Calculated properties

Task: estimate the DFT (r2SCAN) result for Zn2InO2(PO4) in C2/c.
Answer: conduction-band effective mass 0.35 m₀

Task: estimate the DFT (r2SCAN) result for CuPtLaGe$_2$ in P4/nmm.
Answer: average interband contribution to Im(ε) in the 800–2500 nm range 24

Task: estimate the r²SCAN+rVV10 result for CeRbTe$_4$ in P4/nbm.
Answer: m* of holes parallel to the (001) plane 1.2 m₀

Task: estimate the DFT (r2SCAN) result for YNi2Tl in Pmma.
Answer: D(E$_F$) 0.70 per eV per atom

Task: estimate the DFT (r2SCAN) result for CuCo$_2$Si$_2$ in P4/mbm.
Answer: volume-normalised absorption cross-section of a small spherical particle in water over 400–700 nm 15 μm²/μm³ and volume-normalised absorption cross-section of a small spherical particle in water over 700–1350 nm 6.0 μm²/μm³

Task: estimate the DFT (r2SCAN) result for YbZr2H7 in I4mm.
Answer: imaginary part of the interband dielectric function at 0.5 eV 58, imaginary part of the interband dielectric function at 0.75 eV 34, imaginary part of the interband dielectric function at 1 eV 21, imaginary part of the interband dielectric function at 1.25 eV 20, imaginary part of the interband dielectric function at 1.5 eV 15 and imaginary part of the interband dielectric function at 2 eV 10

Q: What does DFT (r2SCAN) give for In$_3$Ir$_2$La$_2$ in C2/m?
A: The reflectance at 450 nm is 49 %, the reflectance at 550 nm is 49 %, the reflectance at 633 nm is 49 % and the reflectance at 650 nm is 50 %.

Q: What does hybrid DFT (HSE06) give for BaLa2Se4 in Pnma?
A: The theoretical band gap is 2.21 eV.

Q: What does r²SCAN+rVV10 give for C$_6$H$_9$N$_3$S in P-1?
A: The number of 3p electrons per sulfur atom in filled states is 4.4 and the DOS-weighted average of E − E$_{VBM}$ over occupied S 3p states is -1.30 eV.

Q: What does DFT (r2SCAN) give for Mg2PdGa2 in C2/m?
A: The stiffness matrix element C$_{46}$ is 5.8 GPa.

Task: estimate the hybrid DFT (HSE06) result for C$_{16}$H$_{10}$N$_4$O$_5$ in C2/c.
Answer: theoretical band gap 3.41 eV

Task: estimate the DFT (r2SCAN) result for GaAsO$_4$·H$_2$O in C2/c.
Answer: Ga-site V$_{zz}$ 12.6 ×10²¹ V/m², (V$_{xx}$ − V$_{yy}$)/V$_{zz}$ at the Ga site 0.25, Ga quadrupolar coupling constant C$_Q$ (absolute value) 52.2 MHz, highest pure quadrupole resonance frequency of gallium 26.4 MHz, H-site V$_{zz}$ 2.41 ×10²¹ V/m² and (V$_{xx}$ − V$_{yy}$)/V$_{zz}$ at the H site 0.08

Q: What does DFT (r2SCAN) give for orthorhombic lithium orthothiostannate?
A: The distance to the convex hull is 0.0 meV per atom, the E$_{coh}$ is 3.59 eV atom⁻¹, the mass density is 2.56 g/cm3 and the formation energy with SOC is -1.208 eV atom⁻¹.
Experiment gives it a density of 2.552 g/cm³ (orthorhombic, X-ray density).

Task: estimate the r²SCAN+rVV10 shifted to the HSE06 gap result for C$_9$H$_7$CrO$_3$ in P-1.
Answer: lowest photon energy with direct absorption coefficient α$_{dir}$ ≥ 1 μm⁻¹ 3.05 eV, theoretical excess of the optical onset over the energy gap 0.04 eV, lowest photon energy with direct absorption coefficient α$_{dir}$ ≥ 10 μm⁻¹ 3.06 eV, α$_{direct}$ at λ = 589 nm 0.00 per μm and ideal solar cell efficiency η (thickness L = 0.5 μm, direct absorption) 2.9 %

Task: estimate the DFT (r2SCAN) result for β-silicon nitride.
Answer: mean Si Bader volume 3.1 Å³ and mean N Bader volume 15.8 Å³

Q: What does r²SCAN+rVV10 shifted to the HSE06 gap give for ScTeI in Pmmn?
A: The long-wavelength limit of the optical refractive index n$_∞$ is 2.73, the ε$_∞$ is 7.46, the n at 589 nm is 3.31, the birefringence Δn at long wavelengths is 0.332, the optical birefringence at 589 nm is 0.681 and the lowest photon energy with direct absorption coefficient α$_{dir}$ ≥ 1 μm⁻¹ is 1.90 eV.